DFT results

According to PET-OMat-S (machine-learned potential), In incorporated on the Ta sublattice in TaTe4 [C2/c] (on 1 of 6 sublattice sites) has a ΔE_sub of 1.9 eV.
At the HSE06 level, a (100) slab of Ni2AuGa (approximately 9 Å thick, indexed in the ordered unit cell, with Pt on the outermost Ni sites) shows an electronic density of states near the Fermi level (within about 0.2 eV) of 0.315 states/eV per atom.
At the HSE06@PBE level, an ultrathin sheet of ordered Sb2S0.5Se0.5Te2 [Cm] (N = 2 layers) (remark: doubtful) shows a conduction band minimum below the vacuum level of 3.9 eV.
At the HSE06 level, NbVGe2Sb2 [P4mm] shows an electronic density of states near the Fermi level (within about 0.4 eV) of 0.190 states/eV per atom.
According to r2SCAN, the (110) surface of Ta2NbRu [Fm-3m] (11.3 Å film) has an electronic density of states near the Fermi level (within about 0.2 eV) of 0.798 states/eV per atom.
According to r2SCAN, Nb incorporated on the Zr sublattice in Zr2V3Mn [R-3m] (on 1 of 8 sublattice sites) has a unit-cell parameter a of 5.260 Å, a lattice constant c of 11.77 Å, a ⟨d⟩ from the doped site to its 16 NNs of 3.008 Å and a relative change in mean atomic volume of -1.084 %.
According to r2SCAN, a neutral Pt vacancy in Mg2PtPd [Cmmm] (32-atom supercell, elemental reference states) has a defect formation energy of 2.2 eV.
At the HSE06 level, a neutral Bi vacancy (site 2 of 3) in LaBi3Fe4O12 [Pm] (40 atoms/cell) shows a computed largest energy gap near the Fermi level of 1.057 eV, a computed E_LUMO − E_HOMO of 0.000 eV, a net spin magnetisation per cell of 37 μB and a highest spin magnetic moment among all atomic sites of 4.109 μB.
According to HSE12s, a neutral Hf vacancy in HfCoAl5 [P4/mmm] (28-atom cell) has an electronic density of states near the Fermi level (within about 0.4 eV) of 0.263 states/eV per atom.
According to r2SCAN, the (100) surface of In2TiO3 [Pnma] (12.0 Å film) has an ionization potential of 4.6 eV.
According to PBEsol, ThPtAl [P-62m] has a heat of formation of -1.1 eV/atom.
At the r2SCAN level, the ordered Si0.5Sn0.5(001) surface [I213] (10.7 Å slab, dangling bonds saturated with H) shows a z_max − z_min of the non-H nuclei in the slab of 8.900 Å and a minimum pair distance r_min (H atoms omitted) of 2.380 Å.
At the TM level, As incorporated on the Sn sublattice (next to 2 Ge and 2 Si) in ordered Sn0.25Ge0.625Si0.125 [Pm] (12.5% As doping) shows an electronic density of states near the Fermi level (within about 0.4 eV) of 0.190 states/eV per atom.
According to HSE06, BaPtBi [P-6m2] has an electronic density of states near the Fermi level (within about 0.4 eV) of 0.540 states/eV per atom.
At the MACE-MPA-0 (machine-learned potential) level, Co2Ni3 [C2/m] shows a Debye temperature from elastic constants of 535.6 K.
According to vdW-DF-C09, the Zr2TiN(010) surface [Immm] (film 4.1 angstroms in thickness) has a work function of 2.8 eV.